First-principles data

- Bi3O4Cl (C2/c): DFT-HSE06 calculated E_gap 3.71 eV; vs lab value: optical gap = 2.79 eV (powder, indirect)
- half-Heusler MnNiSb (F-43m): B3LYP calculated E_gap 0.00 eV; vs lab value: band gap = 0 eV (C1_b half-Heusler, metallic, no gap)